First-principles data

LAK on r2SCAN geometries predicts that an O atom (bonded to 1 In, 1 Ga and 2 Zn; 2.79 Å from the defect) at an O vacancy holding one H (charge -1; as H on metal; the missing O was bonded to 2 Ga and 1 Zn; nearest metals Ga at 1.6 Å, Zn at 1.7 Å, Ga at 1.9 Å, Ga at 2.9 Å and Zn at 3.4 Å) in amorphous phase of In-Ga-Zn-O with 1:3:2 cation stoichiometry (remark: such values missed their lab check; a learned potential made the glass; it may ionize in a larger cell; metals trap two of the electrons, and in HSE06 such forms are almost never as stable as charge +1; the sign means little, as η is near 1) has an oxygen-17 quadrupolar coupling C_Q of 1.86 MHz. DFT-r2SCAN predicts that titanium diffusion along the Σ5 (210)[001] symmetric tilt grain boundary in fcc iridium (remark: this method missed its lab check) has a Q along [001] (formation + migration) of 2.97 eV, a Q along [1-20] (formation + migration) of 3.16 eV, a change in diffusion activation energy from bulk to boundary (direction of lowest activation energy) of -1.46 eV and a minimum Qgb plus segregation energy, relative to lattice diffusion of -1.58 eV.